Q: What does PET-OMat-S (machine-learned potential) give for PtCoNi₂Si₂ [P4mm, No. 99] (remark: without LO-TO splitting)?
A: The ω_max(Γ) is 480 1/cm.

Q: What does MACE-MPA-0 (machine-learned potential) give for HfPtPdCu [I-4m2, No. 119] (biaxially strained by +2.4% in the (001) plane) (remark: without LO-TO splitting)?
A: The ω_max(Γ) is 162 1/cm.

Q: What does vdW-DF-C09 give for MgCdInBi [Pmmm, No. 47] (uniaxially strained by -2.4% along [001]) (remark: doubtful: the differences between the cells may be largely numerical noise or rounding; without LO-TO splitting)?
A: The ω_max(Γ) is 180 1/cm.

Task: estimate the SevenNet-l3i5 (machine-learned potential) result for Sn3InO [Pm-3m] (+2% biaxial strain in the (001) plane, other dimensions held) (remark: without LO-TO splitting).
Answer: ω_max(Γ) 80 1/cm

Q: What does PET-OMat-S (machine-learned potential) give for Rb₃InH₆ [Fm-3m, No. 225] (remark: without LO-TO splitting)?
A: The ω_max(Γ) is 1415 1/cm.

Q: What does HISS+SOC give for IrGe₂ [I4/mcm, No. 140] (remark: without LO-TO splitting)?
A: The ω_max(Γ) is 286 1/cm.

Q: What does DFT-PBEsol give for cesium hydrogen sulfide [P2₁/m, No. 11] (biaxially strained by +1% in the (010) plane) (remark: without LO-TO splitting)?
A: The ω_max(Γ) is 2568 1/cm.

Task: estimate the DFT-PBEsol result for TiAuIn [F-43m, No. 216] (remark: without LO-TO splitting).
Answer: ω_max(Γ) 200 1/cm

Task: estimate the optPBE-vdW result for RhCuAl2 [P4/mmm] (remark: without LO-TO splitting).
Answer: ω_max(Γ) 314 1/cm

Task: estimate the DFT-HSE06 result for La₂AuCuGe₂ [P-6m2, No. 187] (remark: without LO-TO splitting).
Answer: ω_max(Γ) 203 1/cm

Q: What does DFT-r2SCAN give for TiNbCN [P4/mmm, No. 123] (cell parameters taken from ZrNbCN) (remark: without LO-TO splitting)?
A: The ω_max(Γ) is 478 1/cm.

Q: What does PET-OMAD-S (machine-learned potential) give for Al₂B₄N₃P₃ [C222, No. 21] (remark: without LO-TO splitting)?
A: The ω_max(Γ) is 880 1/cm.

Q: What does DFT-HSE06 give for Y3InN [Pm-3m] (remark: without LO-TO splitting)?
A: The ω_max(Γ) is 407 1/cm.

Q: What does DFT-r2SCAN give for Sr₆S₅Se [C2/m, No. 12] (remark: without LO-TO splitting)?
A: The ω_max(Γ) is 241 1/cm.

Task: estimate the DFT-r2SCAN result for ordered GaP₀.₅Sb₀.₅ [R3m, No. 160] (biaxially strained by -1.2% in the (0001) plane) (remark: without LO-TO splitting).
Answer: ω_max(Γ) 360 1/cm

Task: estimate the DFT-PBEsol result for CsSnF2Br [Cm] (-0.75% uniaxial strain along [010]) (remark: without LO-TO splitting).
Answer: ω_max(Γ) 387 1/cm

Task: estimate the rVV10 result for HgB₂C₈N₈ [P-3m1, No. 164] (biaxially strained by +3% in the (0001) plane) (remark: without LO-TO splitting).
Answer: ω_max(Γ) 2252 1/cm

Task: estimate the DFT-r2SCAN result for Sc6Au4AlIn [I4/mmm] (remark: without LO-TO splitting).
Answer: ω_max(Γ) 282 1/cm

Q: What does PET-OMAD-S (machine-learned potential) give for MgCdZnS₃ [Cm, No. 8] (remark: without LO-TO splitting)?
A: The ω_max(Γ) is 348 1/cm.

Q: What does DFT-HSE06 give for Pt5Au [P4/mmm] (at 15 GPa) (remark: without LO-TO splitting)?
A: The ω_max(Γ) is 217 1/cm.

Q: What does DFT-PBEsol give for In2PBi [I-42d] (remark: without LO-TO splitting)?
A: The ω_max(Γ) is 299 1/cm.

Task: estimate the DFT-r2SCAN result for TaMo₃Ni₂ [Fmm2, No. 42] (remark: without LO-TO splitting).
Answer: ω_max(Γ) 340 1/cm

Task: estimate the SevenNet-0 (machine-learned potential) result for VCrNi₈ [P4/m, No. 83] (biaxially strained by +1.2% in the (001) plane) (remark: without LO-TO splitting).
Answer: ω_max(Γ) 282 1/cm

Task: estimate the DFT-r2SCAN result for CdHg₂Zn₂Te₅ [I-4m2, No. 119] (remark: without LO-TO splitting).
Answer: ω_max(Γ) 178 1/cm

Q: What does DFT-PBEsol give for Hf₂CuNi₃Al₂ [P-4m2, No. 115] (remark: without LO-TO splitting)?
A: The ω_max(Γ) is 298 1/cm.

Q: What does DFT-HSE06 give for TaRuNiCu [Pmmm, No. 47] (biaxially strained by -2.4% in the (001) plane) (remark: without LO-TO splitting)?
A: The ω_max(Γ) is 262 1/cm.

Q: What does DFT-HSE06 give for MgScCuZn [F-43m, No. 216] (remark: without LO-TO splitting)?
A: The ω_max(Γ) is 258 1/cm.

Q: What does DFT-r2SCAN give for ZnIn₂GeO₆ [R3, No. 146] (remark: without LO-TO splitting)?
A: The ω_max(Γ) is 663 1/cm.

Task: estimate the DFT-HSE06 result for RuSn [P6₃/mmc, No. 194] (remark: without LO-TO splitting).
Answer: ω_max(Γ) 202 1/cm

Q: What does MEAM (force field) give for L10 VPt (+2% uniaxial deformation along [001], cell otherwise fixed) (remark: without LO-TO splitting)?
A: The ω_max(Γ) is 271 1/cm.

Task: estimate the DFT-HSE06 result for Ti₂Bi [I4/mmm, No. 139] (remark: without LO-TO splitting).
Answer: ω_max(Γ) 283 1/cm

Task: estimate the DFT-HSE06 result for Sc₂AlGaN₄ [C2/m, No. 12] (remark: without LO-TO splitting).
Answer: ω_max(Γ) 693 1/cm